Calculated properties

| crystal | space group | functional | density of states within about 0.4 eV of the Fermi level [states/eV per atom] |
|---|---|---|---|
| Ta₅CoRu₅Pt | Imm2, No. 44 | r2SCAN | 0.713 |